{"compound": "clean InN (101̄0)", "system": "reaction AlCl3(g) → AlCl2* + Cl* (dissociative adsorption; AlCl2 goes to the N atom and Cl to the In atom) at two bonded surface atoms (bare In and bare N), 1.61 nm² cell", "method": "r²SCAN+rVV10", "Al-N internuclear distance across the new bond in the optimized product structure [Å]": 1.90, "Cl-In internuclear distance across the new bond in the optimized product structure [Å]": 2.56}